First-principles data

## low-density amorphous InGaZnO4 (5.24 g/cm³), O vacancy holding one H (charge 0; as H on metal; the missing O was bonded to 1 In, 1 Ga and 1 Zn; nearest metals Ga at 1.7 Å, Zn at 1.9 Å, Zn at 2.9 Å, In at 3.1 Å and In at 3.6 Å)
LAK on r2SCAN geometries results
remark: not checked against measurements; a learned potential made the glass; it may ionize in a larger cell
standard deviation of the whole ESR pattern from In, Ga and H hyperfine splittings: 462.8 mT
standard deviation of the whole ESR pattern from In, Ga and H hyperfine splittings (without the nucleus that adds most): 43.1 mT
participation ratio of the spin (as a share of a cell of about 170 atoms): 0.043